Calculated properties

O2 on a clean Au monolayer on Nb(110) under +8% strain / PET-MAD (a learned potential) / E_act (O2 diss.) 0.00 eV / O2 dissociative adsorption energy E_ads -4.51 eV